orthorhombic O5 Ta2 in Pbam, $\mathrm{V_{O}}$ (q = 0) defect (site 3 of 3), supercell size: 28 atoms, chemical potential limit: O-rich by LAK (remark: doubtful: it includes the strain energy of another functional's geometry) → formation enthalpy 6.44 eV
monoclinic Hf2 S10 V1 Zr2 in C2/m, $\mathrm{S_{i}}$ (q = 0) defect, 30-atom host supercell, chemical potentials taken from the elemental phases by rVV10 → formation enthalpy 1.04 eV
tetragonal Pt3 Rh1 Si4 Sr2 in P$\bar{4}$m2, $\mathrm{V_{Pt}}$ (q = 0) defect (4-fold site), 30-atom host supercell, chemical potentials taken from the elemental phases by HSE06 hybrid DFT (remark: doubtful: it includes the strain energy of another functional's geometry) → formation enthalpy 3.06 eV
orthorhombic Mg4 S1 Te3 in Pmm2, $\mathrm{Te_{S}}$ (q = 0) defect, 32-atom host supercell, chemical potentials taken from the elemental phases by MACE-MPA-0 (machine-learned potential) → formation enthalpy 0.91 eV
monoclinic Cd2 S5 Se1 Zn4 in Cm, $\mathrm{V_{Cd}}$ (q = 0) defect (next to 2 S and 2 Se), 36-atom host supercell, chemical potentials taken from the elemental phases by DFT-LDA (remark: doubtful: it includes the strain energy of another functional's geometry) → formation enthalpy 3.37 eV
hexagonal Al1 C2 Hf4 Te1 in P$\bar{6}$m2, $\mathrm{Al_{Hf}}$ (q = 0) defect (site 1 of 2), 32-atom host supercell, chemical potentials taken from the elemental phases by HSE06 hybrid DFT (remark: doubtful: it includes the strain energy of another functional's geometry) → formation enthalpy 2.64 eV
trigonal Al2 In1 N4 Y1 in P3m1, $\mathrm{Y_{In}}$ (q = 0) defect, 32-atom supercell, +3% in-plane biaxial strain, (0001)-oriented in the ordered crystal's frame, pure-element reservoirs by OFR2 (remark: doubtful: it includes the strain energy of another functional's geometry) → formation enthalpy -2.86 eV
orthorhombic Au1 Pd8 Sn2 in Immm, $\mathrm{Pd_{Sn}}$ (q = 0) defect, 33-atom host supercell, chemical potentials taken from the elemental phases by HSE06 hybrid DFT (remark: doubtful: it includes the strain energy of another functional's geometry) → formation enthalpy 3.04 eV
orthorhombic Al12 Ni1 Ru1 in Amm2, $\mathrm{H_{i}}$ (q = 0) defect, 28-atom host supercell, chemical potentials taken from the elemental phases by r²SCAN-L (remark: doubtful: it includes the strain energy of another functional's geometry) → formation enthalpy 0.70 eV
cubic La1 Mg1 Rh4 in F$\bar{4}$3m, $\mathrm{V_{Rh}}$ (q = 0) defect, 24-atom host supercell, chemical potentials taken from the elemental phases by SCAN+rVV10 (remark: doubtful: it includes the strain energy of another functional's geometry) → formation enthalpy 1.44 eV
tetragonal Ni2 P2 Sc1 in I4/mmm, $\mathrm{Sc_{Ni}}$ (q = 0) defect, 25-atom host supercell, chemical potentials taken from the elemental phases by vdW-DF2 (remark: doubtful: it includes the strain energy of another functional's geometry) → formation enthalpy 2.23 eV
monoclinic Au4 In3 Sb2 Sn3 in Cm, $\mathrm{Sb_{Au}}$ (q = 0) defect (next to 5 In and 3 Sb), 36-atom host supercell, chemical potentials taken from the elemental phases by HSE06 hybrid DFT (remark: doubtful: it includes the strain energy of another functional's geometry) → formation enthalpy 1.36 eV
rhombohedral Ta1 Te8 Zr3 in R$\bar{3}$m, $\mathrm{V_{Zr}}$ (q = 0) defect, 24-atom host supercell, chemical potentials taken from the elemental phases by r²SCAN+D3(BJ) → formation enthalpy 4.81 eV
tetragonal Mg3 Rh4 Ti1 in P4/mmm, $\mathrm{Ti_{Mg}}$ (q = 0) defect (site 2 of 3), 32-atom host supercell, chemical potentials taken from the elemental phases by TM (remark: doubtful: it includes the strain energy of another functional's geometry) → formation enthalpy -1.61 eV
tetragonal Au1 Hf4 S8 in I$\bar{4}$m2, $\mathrm{Au_{i}}$ (q = 0) defect, 26-atom host supercell, chemical potentials taken from the elemental phases by r2SCAN meta-GGA → formation enthalpy 1.32 eV
orthorhombic Mo1 N3 Ta2 in Pmc2$_{1}$, $\mathrm{V_{N}}$ (q = 0) defect (next to 5 Ta), 24-atom host supercell, chemical potentials taken from the elemental phases by r²SCAN+SOC (remark: doubtful: it includes the strain energy of another functional's geometry) → formation enthalpy 3.36 eV
hexagonal Mo1 N6 Ta5 in P$\bar{6}$, $\mathrm{V_{Ta}}$ (q = 0) defect (site 1 of 4), 36-atom host supercell, chemical potentials taken from the elemental phases by DFT (PBEsol) → formation enthalpy 3.14 eV
orthorhombic Ag1 Pd3 in Cmmm, $\mathrm{V_{Ag}}$ (q = 0) defect, supercell size: 32 atoms, chemical potential limit: Ag-rich by PET-MAD-S 1.6 (machine-learned potential) → formation enthalpy 1.34 eV
WMo3S4Te4 in Pmm2, neutral S vacancy (next to 3 Mo), 24-atom cell, from the pure elements by rVV10 → formation enthalpy 3.12 eV
monoclinic Al1 As6 Ga2 In3 in Pm, $\mathrm{V_{In}}$ (q = 0) defect (site 1 of 3), 24-atom host supercell, chemical potentials taken from the elemental phases by PET-OMAD-S (machine-learned potential) → formation enthalpy 2.93 eV
tetragonal Al1 Ca2 Ge3 Zn4 in P$\bar{4}$m2, $\mathrm{Ge_{Al}}$ (q = 0) defect, 40-atom host supercell, chemical potentials taken from the elemental phases by r2SCAN meta-GGA → formation enthalpy 0.18 eV
In3Al5PAs7 in Cm, neutral Al-on-As antisite (site 7 of 7), 48-atom cell, from the pure elements by r2SCAN meta-GGA → formation enthalpy 3.96 eV
monoclinic Ga2 In1 P2 Sb1 in Cm, $\mathrm{Sb_{In}}$ (q = 0) defect, 36-atom host supercell, chemical potentials taken from the elemental phases by r²SCAN+D3(BJ)-ATM → formation enthalpy 2.20 eV
hexagonal Al1 Ga1 N2 Ti4 in P$\bar{6}$m2, $\mathrm{Al_{Ti}}$ (q = 0) defect (site 2 of 2), 32-atom host supercell, chemical potentials taken from the elemental phases by r²SCAN+SOC → formation enthalpy 2.01 eV